Q: What does r²SCAN+rVV10 give for TaS2I2 (#2)?
A: The 5d-projected electron count per Ta site in the occupied bands is 3.9, the 3p-projected electron count per S site in the occupied bands is 4.1, the 5p-projected electron count per I site in the occupied bands is 5.2 and the I 5p-band center vs. VBM (occupied states) is -2.57 eV.

Task: estimate the r²SCAN shifted to the HSE06 gap result for NaV2O6H (C2/c).
Answer: refractive index n for 589 nm light polarised normal to (001) 1.90, refractive index along the a axis at 589 nm 2.00 and refractive index along the b axis at 589 nm 2.00

Task: estimate the r²SCAN result for NaYbP2O7 (P21/c).
Answer: m*_DOS (electrons) 25 m_0, effective density of states for electrons at room temperature 3.2e+21 cm⁻³, separation between the lowest conduction band and the next one of the same spin 0.00 eV, energy separation to the opposite-spin conduction band minimum 4.77 eV, effective mass (holes) 34 m_0 and hole density-of-states effective mass 15 m_0

Task: estimate the r²SCAN shifted to the HSE06 gap result for CaMgSc4S8 (R3m).
Answer: direct absorption onset at α = 1 μm⁻¹ 3.38 eV, calculated excess of the optical onset over the energy gap 0.22 eV, direct absorption onset at α = 10 μm⁻¹ 3.55 eV, direct absorption coefficient at 589 nm 0.00 per μm and ideal solar conversion efficiency of a 0.5 micron thick PV cell without phonon-assisted absorption 2.0 %

Task: estimate the r²SCAN result for Sn-119 Mossbauer data on SnIrCoMg (#216).
Answer: δ(Sn) relative to CaSnO3 or SnO2 1.12 mm/s, quadrupolar splitting for Sn 0.06 mm/s, Vzz(Sn) 0.59 ×10²¹ V/m² and EFG asymmetry parameter η at the Sn site 0.99

Q: What does r²SCAN+rVV10 give for C12H22B12Cl12N4 (#2)?
A: The 2p-projected electron count per N site in the occupied bands is 3.1, the N 2p-band center vs. VBM (occupied states) is -5.84 eV, the 3p-projected electron count per Cl site in the occupied bands is 5.3 and the Cl 3p-band center vs. VBM (occupied states) is -2.37 eV.

Task: estimate the r²SCAN+rVV10 result for AuYTe2 (#38).
Answer: average QTAIM atomic volume of Y 15.9 Å^3, average QTAIM atomic volume of Au 24.1 Å^3 and average QTAIM atomic volume of Te 33.9 Å^3

Task: estimate the r²SCAN+rVV10 result for Y5SiTe5 (#12).
Answer: single-crystal elastic constant C46 0.6 GPa